crystal  space group  method  result
Co5PtS8  F-43m  r2SCAN meta-GGA  Im ε_inter at ħω = 3 eV 10; Im ε_inter at ħω = 5 eV 4.3
tetragonal Sr2RuGaN  P4/mmm  r2SCAN meta-GGA  Im ε_inter at ħω = 3 eV 3.2; Im ε_inter at ħω = 5 eV 4.1
Mg2Cu  I4/mcm  r2SCAN meta-GGA  Im ε_inter at ħω = 3 eV 4.8; Im ε_inter at ħω = 5 eV 2.1
hexagonal Ta2CuZn3  P63/mmc  r2SCAN meta-GGA  Im ε_inter at ħω = 0.5 eV 66; Im ε_inter at ħω = 0.75 eV 62; Im ε_inter at ħω = 1 eV 39; Im ε_inter at ħω = 1.25 eV 35; Im ε_inter at ħω = 1.5 eV 30; Im ε_inter at ħω = 2 eV 16
Ni21InB20  Pm-3m  r2SCAN meta-GGA  Im ε_inter at ħω = 0.5 eV 63; Im ε_inter at ħω = 0.75 eV 27; Im ε_inter at ħω = 1 eV 25; Im ε_inter at ħω = 1.25 eV 24; Im ε_inter at ħω = 1.5 eV 23; Im ε_inter at ħω = 2 eV 14
rhombohedral LaSc2Zr  R3m  r2SCAN meta-GGA  Im ε_inter at ħω = 3 eV 11; Im ε_inter at ħω = 5 eV 4.3
cubic MgHfPdIn  F-43m  r2SCAN meta-GGA  Im ε_inter at ħω = 0.5 eV 21; Im ε_inter at ħω = 0.75 eV 33; Im ε_inter at ħω = 1 eV 39; Im ε_inter at ħω = 1.25 eV 23; Im ε_inter at ħω = 1.5 eV 16; Im ε_inter at ħω = 2 eV 10
tetragonal Ti5Zn3  P4/mmm  r2SCAN meta-GGA  Im ε_inter at ħω = 0.5 eV 27; Im ε_inter at ħω = 0.75 eV 27; Im ε_inter at ħω = 1 eV 30; Im ε_inter at ħω = 1.25 eV 31; Im ε_inter at ħω = 1.5 eV 32; Im ε_inter at ħω = 2 eV 26
CeCm4N5  R-3m  r2SCAN meta-GGA  Im ε_inter at ħω = 3 eV 6.3; Im ε_inter at ħω = 5 eV 5.8
tetragonal CaAuZn2Si  I4mm  r2SCAN meta-GGA  Im ε_inter at ħω = 0.5 eV 20; Im ε_inter at ħω = 0.75 eV 9.7; Im ε_inter at ħω = 1 eV 5.5; Im ε_inter at ħω = 1.25 eV 5.9; Im ε_inter at ħω = 1.5 eV 8.9; Im ε_inter at ħω = 2 eV 17
monoclinic ordered NiSb0.5As1.5  Pm  r2SCAN meta-GGA  Im ε_inter at ħω = 0.5 eV 31; Im ε_inter at ħω = 0.75 eV 24; Im ε_inter at ħω = 1 eV 23; Im ε_inter at ħω = 1.25 eV 24; Im ε_inter at ħω = 1.5 eV 28; Im ε_inter at ħω = 2 eV 34
tetragonal Pt3AuZn8  I4/mmm  r2SCAN meta-GGA  Im ε_inter at ħω = 0.5 eV 26; Im ε_inter at ħω = 0.75 eV 29; Im ε_inter at ħω = 1 eV 35; Im ε_inter at ħω = 1.25 eV 33; Im ε_inter at ħω = 1.5 eV 34; Im ε_inter at ħω = 2 eV 12
tetragonal Fe3Rh4  I4/mmm  r2SCAN meta-GGA  Im ε_inter at ħω = 3 eV 20; Im ε_inter at ħω = 5 eV 6.7
Ti6Ni16Ge7  Fm-3m  r2SCAN meta-GGA  Im ε_inter at ħω = 0.5 eV 108; Im ε_inter at ħω = 0.75 eV 68; Im ε_inter at ħω = 1 eV 34; Im ε_inter at ħω = 1.25 eV 28; Im ε_inter at ħω = 1.5 eV 29; Im ε_inter at ħω = 2 eV 22
tetragonal BaCa4Si3  P4/mmm  r2SCAN meta-GGA  Im ε_inter at ħω = 3 eV 11; Im ε_inter at ħω = 5 eV 6.6
orthorhombic Sr5CaMg6  Immm  r2SCAN meta-GGA  Im ε_inter at ħω = 0.5 eV 47; Im ε_inter at ħω = 0.75 eV 17; Im ε_inter at ħω = 1 eV 12; Im ε_inter at ħω = 1.25 eV 8.5; Im ε_inter at ħω = 1.5 eV 8.3; Im ε_inter at ħω = 2 eV 12